{"compound": "SrZrO₃", "space_group": "C2/c, No. 15", "system": "(110)-oriented surface, 11.1-Å-thick slab", "method": "optB86b-vdW", "ionization energy [eV]": 4.90}
{"compound": "D03 Fe₃Ge", "system": "(110)-oriented surface, 8.0-Å-thick slab", "method": "r2SCAN+rVV10", "remark": "doubtful: it includes the strain energy of another functional's geometry", "surface energy per unit area [J/m^2]": 1.99}
{"compound": "ordered Na₀.₇₅Li₀.₂₅N₃", "space_group": "C2/m, No. 12", "method": "DFT-r2SCAN", "V/N [Å³ per atom]": 12.9}
{"compound": "AuGaSe₂", "space_group": "Pna2₁, No. 33", "system": "(010)-oriented surface, 4.3-Å-thick slab", "method": "DFT-PBEsol", "ionization energy [eV]": 5.75}